First-principles data

CsRbCa₂Bi₂ in #99, V_{Cs}×, cell size N_atoms = 24
functional: BLYP
remark: doubtful
total spin moment m_s of the cell: 0.004 μ_B
largest on-site spin moment: 0.000 μ_B

SrCa₃Sn₄O₁₂ in #6, Al_{Sn} (site 2 of 2), on 1 of 8 sublattice sites
functional: r²SCAN
total spin moment m_s of the cell: 1 μ_B
largest on-site spin moment: 0.406 μ_B

Sb3O4Cl in P2/c, neutral Sb vacancy (3-fold site), 32-atom cell
functional: PBEsol
total spin moment m_s of the cell: 1 μ_B
largest on-site spin moment: 0.130 μ_B

sillimanite (Al2SiO5) in Pnma, As substituting for O (next to 1 Si), 1 in 20
functional: EV93
total spin moment m_s of the cell: 0.998 μ_B
largest on-site spin moment: 0.366 μ_B

wurtz-kesterite Li₂CoSnS₄, Fe_{Co}, on 1 of 4 sublattice sites
functional: r²SCAN+rVV10
total spin moment m_s of the cell: 13 μ_B
largest on-site spin moment: 3.457 μ_B

ZnTe, P_{Zn}, on 1 of 16 sublattice sites
functional: HSE06
remark: doubtful
total spin moment m_s of the cell: 1 μ_B
largest on-site spin moment: 0.286 μ_B

B2 FeSi, Ag_{Fe}, doped with 12.5% silver
functional: r²SCAN+SOC
total spin moment m_s of the cell: 3.313 μ_B
largest on-site spin moment: 0.782 μ_B
largest orbital moment magnitude on any atom: 0.009 μ_B

scheelite-type CaMoO₄ in #88, Lu_{Ca}, on 1 of 8 sublattice sites
functional: DD-RSH-CAM
total spin moment m_s of the cell: 1 μ_B

CaWO4 in I41/a, Sb substituting for W, 12.5% Sb
functional: PBEsol
total spin moment m_s of the cell: 0.992 μ_B
largest on-site spin moment: 0.083 μ_B

Cs3TeO4F in P-43m, neutral F interstitial, 36-atom cell
functional: r²SCAN+rVV10
total spin moment m_s of the cell: 1 μ_B
largest on-site spin moment: 0.580 μ_B

tetragonal rutile VO₂, W_{V}, doped with 25% tungsten
functional: HSEsol
total spin moment m_s of the cell: 5 μ_B
largest on-site spin moment: 1.794 μ_B

SrCu₂O₂ in #141, P_{O}, on 1 of 20 sublattice sites
functional: PBEsol
total spin moment m_s of the cell: 1 μ_B
largest on-site spin moment: 0.164 μ_B

SrZrO3 in Pnma, P substituting for O (site 2 of 2), 4.17% P
functional: r²SCAN
total spin moment m_s of the cell: 1 μ_B
largest on-site spin moment: 0.485 μ_B

Sr₂SbBr in #166, V_{Br}×, cell size N_atoms = 28
functional: PBEsol
remark: doubtful
total spin moment m_s of the cell: 1.001 μ_B

Ag2CdSiS4 in Pmn21, Bi substituting for S (site 1 of 3), 1 in 16
functional: TASK
total spin moment m_s of the cell: 0.995 μ_B
largest on-site spin moment: 0.374 μ_B

CsBi₂Br₇ in #2, Brᵢ×, cell size N_atoms = 40
functional: PBEsol
total spin moment m_s of the cell: 1 μ_B
largest on-site spin moment: 0.421 μ_B

NiTi2O5 in Cmcm, neutral O vacancy (next to 1 Ni and 2 Ti), 48-atom cell
functional: r²SCAN+rVV10
remark: doubtful: the cell isn't fully relaxed
total spin moment m_s of the cell: 12 μ_B
largest on-site spin moment: 1.660 μ_B

InMn2GaO6 in R3, F substituting for O (3-fold site), 1 in 24
functional: r²SCAN
total spin moment m_s of the cell: 33 μ_B
largest on-site spin moment: 4.175 μ_B

beta-Ga₂Se₃ in #9, Ni_{Ga} (site 2 of 2), on 1 of 12 sublattice sites
functional: r²SCAN+rVV10
total spin moment m_s of the cell: 3 μ_B
largest on-site spin moment: 1.423 μ_B

SrGeF6 in R-3, neutral F vacancy, 32-atom cell
functional: vdW-DF2
total spin moment m_s of the cell: 1 μ_B
largest on-site spin moment: 0.497 μ_B

MgSc₂MnO₆ in #148, Ca_{Mg}, on 1 of 4 sublattice sites
functional: PBEsol+U
total spin moment m_s of the cell: 12 μ_B
largest on-site spin moment: 3.081 μ_B

wurtzite BP, Ni_{B}, on 1 of 36 sublattice sites
functional: SOGGA
remark: doubtful: the moment doesn't fit the electron count, so bands are partly filled on this k-mesh
total spin moment m_s of the cell: 0.771 μ_B
largest on-site spin moment: 0.265 μ_B

FrCrSe2 in R3m, P substituting for Se (site 1 of 2), 1 in 14
functional: PBEsol+SOC
total spin moment m_s of the cell: 20.02 μ_B
largest on-site spin moment: 3.056 μ_B
largest orbital moment magnitude on any atom: 0.004 μ_B

Li₂TlAlSe₄ in #82, V_{Li}× (site 1 of 2), cell size N_atoms = 32
functional: r²SCAN+D4
total spin moment m_s of the cell: 1 μ_B
largest on-site spin moment: 0.129 μ_B

CdSnAs₂ in #115, V_{Cd}×, cell size N_atoms = 32
functional: BEEF-vdW
remark: doubtful
total spin moment m_s of the cell: 0.482 μ_B
largest on-site spin moment: 0.033 μ_B

K2CaSnO4 in P2/m, neutral K-on-Ca antisite, 32-atom cell
functional: PBEsol
total spin moment m_s of the cell: 1 μ_B
largest on-site spin moment: 0.148 μ_B

L12 Fe3Pt in Pm-3m, Sn substituting for Pt, 1 in 8
functional: r²SCAN
remark: doubtful
total spin moment m_s of the cell: 70.1 μ_B

Pb3O4 in P42/mbc, B substituting for O (site 1 of 2), 1 in 16
functional: AM05
total spin moment m_s of the cell: 0.997 μ_B
largest on-site spin moment: 0.225 μ_B

double perovskite Cs₂NaTbCl₆, Se_{Cl}, on 1 of 18 sublattice sites
functional: MGGAC
total spin moment m_s of the cell: 19 μ_B
largest on-site spin moment: 5.858 μ_B

ScAlN2 in Pm, neutral Al vacancy (site 1 of 4), 32-atom cell
functional: r²SCAN+rVV10
remark: doubtful: the run may have ended in a false, metastable or unconverged electronic or spin state
total spin moment m_s of the cell: 3 μ_B
largest on-site spin moment: 0.620 μ_B

Mn₂GeI₆ in #162, Cuᵢ×, cell size N_atoms = 27
functional: DD-RSH-CAM
remark: not the ground state
total spin moment m_s of the cell: 29 μ_B
largest on-site spin moment: 4.660 μ_B

Ga₂SeS in #160, Ga_{S}×, cell size N_atoms = 28
functional: LDA
remark: doubtful
total spin moment m_s of the cell: 0.001 μ_B
largest on-site spin moment: 0.000 μ_B